Calculations on Mg1 Pd2 Zr1 (110) (Fm-3m) (6.9 Å thick) with rVV10 yield a work function of 4.2 eV. With AM05, we obtain for Ca1 Sr5 Zn6 (010) (Cmmm) (8.0 Å thick) a work function of 1.3 eV. With DFT-PBEsol, we obtain for Ga3 Y4 Zn1 (100) (Imm2) (7.9 Å thick) a work function of 3.2 eV. Calculations on F8 La1 Sr2 (001) (Immm) (6.1 Å thick) with DFT-r2SCAN yield a work function of 6.5 eV. Calculations on Al1 Au6 Y1 (010) (C2/m) (4.3 Å thick) with DFT-PBEsol yield a work function of 4.7 eV. Calculations on Hf1 Ru2 Si2 (100) (I4/mmm) (6.1 Å thick) with WC yield a work function of 4.5 eV. Calculations on Ge1 Mg1 Mn1 (100) (P4/nmm) (5.7 Å thick) with DFT (LDA) yield a work function of 4.1 eV. Calculations on the (10-10) surface of Sc4Au3Sn (R-3m) (5.6 Å film) with DFT-r2SCAN yield a work function of 3.9 eV.